When gaseous SiMe(NC4H8) (name: methyl(pyrrolidino)silicon) is calculated with CCSD(T)//ωB97X-D3(BJ) (remark: not checked against measurements; more diffuse functions might bind the anion more; the ion is at best metastable), the EA (adiabatic) is -0.11 eV and the vertical detachment energy of the anion is 0.20 eV.
When gaseous H3PO4 (name: phosphoric acid) is calculated with B2GP-PLYP-D3(BJ)//ωB97X-D3(BJ) (remark: not checked against measurements; the ion is at best metastable), the EA (adiabatic) is -0.04 eV and the vertical detachment energy of the anion is 0.49 eV.